Compound	Space group	Method	Remark	Result
VSbF8	C2/m, No. 12	r2SCAN+rVV10	-	maximum local magnetic moment 1.42 μ_B; saturation magnetic polarisation J_s 0.00 T; energy gain of the FM state over the most stable alternative spin configuration -1 meV per magnetic atom
AgFe4F14	P21/c	HSE	-	maximum local magnetic moment 4.13 μ_B; saturation magnetic polarisation J_s 0.00 T; energy gain of the FM state over the most stable alternative spin configuration -88 meV per magnetic atom
SnCo4Fe3	P4/mmm, No. 123	r²SCAN	-	maximum local magnetic moment 3.16 μ_B; saturation magnetic polarisation J_s 1.86 T; absolute spin polarisation at the Fermi level 20 %; energy gain of the FM state over the most stable alternative spin configuration 187 meV per magnetic atom
GaCo2BiO5	Aem2, No. 39	r2SCAN+U+rVV10	-	maximum local magnetic moment 2.48 μ_B; saturation magnetic polarisation J_s 0.00 T; energy gain of the FM state over the most stable alternative spin configuration -85 meV per magnetic atom
AgPd4Mn	P4/mmm, No. 123	GGA-PBEsol	-	maximum local magnetic moment 3.80 μ_B; saturation magnetic polarisation J_s 0.00 T; absolute spin polarisation at the Fermi level 0.00 %; energy gain of the FM state over the most stable alternative spin configuration -40 meV per magnetic atom
Ir9Mn3B4	R3m, No. 160	r²SCAN	the magnetic order is undecided	maximum local magnetic moment 3.93 μ_B; saturation magnetic polarisation J_s 0.25 T; absolute spin polarisation at the Fermi level 19 %; energy gain of the FM state over the most stable alternative spin configuration -99 meV per magnetic atom
Ru3Mn	Pmmn, No. 59	r²SCAN	-	maximum local magnetic moment 3.21 μ_B; saturation magnetic polarisation J_s 0.00 T; absolute spin polarisation at the Fermi level 0.00 %; energy gain of the FM state over the most stable alternative spin configuration -68 meV per magnetic atom
Mn11Nb2Hf6	P-6m2, No. 187	r²SCAN	-	maximum local magnetic moment 3.13 μ_B; saturation magnetic polarisation J_s 0.00 T; absolute spin polarisation at the Fermi level 0.00 %
CoWO7Se	P-1, No. 2	r2SCAN+U+rVV10	-	maximum local magnetic moment 2.50 μ_B; saturation magnetic polarisation J_s 0.00 T; energy gain of the FM state over the most stable alternative spin configuration -2 meV per magnetic atom
SrCoP	I41md	r²SCAN	-	maximum local magnetic moment 1.66 μ_B; saturation magnetic polarisation J_s 0.00 T; absolute spin polarisation at the Fermi level 0.00 %; energy gain of the FM state over the most stable alternative spin configuration -61 meV per magnetic atom
BeFeB2	Amm2, No. 38	GGA-PBEsol	the magnetic order is undecided	maximum local magnetic moment 0.24 μ_B; saturation magnetic polarisation J_s 0.00 T; absolute spin polarisation at the Fermi level 0.00 %; energy gain of the FM state over the most stable alternative spin configuration -1 meV per magnetic atom
TiMnN	P4/nmm, No. 129	r²SCAN	-	maximum local magnetic moment 3.84 μ_B; saturation magnetic polarisation J_s 0.00 T; absolute spin polarisation at the Fermi level 0.00 %; energy gain of the FM state over the most stable alternative spin configuration -213 meV per magnetic atom
Ni2SeS	Pmmn, No. 59	r2SCAN+rVV10	-	maximum local magnetic moment 1.16 μ_B; saturation magnetic polarisation J_s 0.00 T; energy gain of the FM state over the most stable alternative spin configuration -193 meV per magnetic atom
Li2GeIrO6	R3, No. 146	r²SCAN	the magnetic order is undecided	maximum local magnetic moment 1.06 μ_B; saturation magnetic polarisation J_s 0.00 T
IrNdPbLiO6	P21, No. 4	r²SCAN	4f moments left out	maximum local magnetic moment 0.96 μ_B; saturation magnetic polarisation J_s 0.00 T; energy gain of the FM state over the most stable alternative spin configuration -157 meV per magnetic atom
ThMn3Au2	P6/mmm	r²SCAN	-	maximum local magnetic moment 4.00 μ_B; saturation magnetic polarisation J_s 0.00 T; absolute spin polarisation at the Fermi level 0.00 %; energy gain of the FM state over the most stable alternative spin configuration -136 meV per magnetic atom